First-principles data

r²SCAN run on cadmium silicon diphosphide chalcopyrite finished: bulk modulus B = 84 GPa; vs lab value: bulk modulus = 97 GPa (chalcopyrite)
GGA-PBEsol run on ZnCd2C3N6 (#12), -1% biaxial strain in the (010) plane (remark: without LO-TO splitting) finished: highest Γ-point phonon frequency = 2034 1/cm
GGA-PBEsol run on BaCuBSe3 (C2/m) (remark: without LO-TO splitting) finished: highest Γ-point phonon frequency = 729 1/cm
r²SCAN run on RbScTe2 (#164) finished: average electron effective mass = 0.75 m₀